Calculated properties

According to optB88-vdW//r²SCAN+rVV10, the reaction [C4H9S]* + TiBr4 → Br* + [C4H9S]TiBr3 at a full inhibitor layer of butanethiol (bound by BuSH → C4H9S* + ½ H2; 6.1 per nm²), less one molecule per cell, on clean Cu(111) (1.48 nm² supercell) (remark: not checked against measurements) has an overall reaction energy, separated reactants to separated products of 1.05 eV. At the transition-state theory on r²SCAN+rVV10 level, the reaction MoCl5 → MoCl4* + Cl* at a full inhibitor layer of benzenethiol (bound by PhSH → C6H5S* + ½ H2; 2.0 per nm²), less one molecule per cell, on clean Mo(110) (1.54 nm² slab cell, gas phase at 10 Pa) (remark: not checked against measurements; with estimated vibrations) shows a log10 of the prefactor of the reaction from the adsorbed state in s⁻¹ at 400 °C of 13.2 and a log10 of the rate constant from the adsorbed state in s⁻¹ at 400 °C of 12.2.